First-principles data

Within PBEsol+DMFT, a (100)-oriented film of Ti3PdAl2 (~10 Å slab cut parallel to {110} of the tetragonal parent structure, with In occupying the outermost Al sites) is found to have a highest long-lived on-site d-electron moment in the paramagnetic (PM) phase of 0.577 μ_B, a largest unscreened (instantaneous) d-shell local moment of 1.749 μ_B and an effective mass enhancement of 1.447.

Within PBEsol+DMFT, a Ni3Ge2(0001) slab (No. 166) (slab thickness = 18.3 Å) is found to have a highest long-lived on-site d-electron moment in the paramagnetic (PM) phase of 0.081 μ_B, a largest unscreened (instantaneous) d-shell local moment of 1.004 μ_B and an effective mass enhancement of 1.321.

Within PBEsol+DMFT, a Fe6Co(110) slab (No. 139) (slab thickness = 4.0 Å) is found to have a highest long-lived on-site d-electron moment in the paramagnetic (PM) phase of 2.448 μ_B and a largest unscreened (instantaneous) d-shell local moment of 2.708 μ_B.

SrCrF5 (No. 15) was studied in PBEsol+DMFT, where its highest long-lived on-site d-electron moment in the paramagnetic (PM) phase equals 2.931 μ_B and its largest unscreened (instantaneous) d-shell local moment equals 3.012 μ_B.